wurtzite GaN (P63mc), Sc on Ga's site next to interstitial N, charge 0, spin 1/2, about C1 symmetry, nucleus: Ga with 4 N at 1.92 to 1.94 Å, 2.75 Å from the atom with the most spin by PBEsol on HSE06 geometries → ⁶⁹Ga nuclear quadrupole coupling eQV_zz/h 19.8 MHz, net spin within the atom's Voronoi cell 0.030 electrons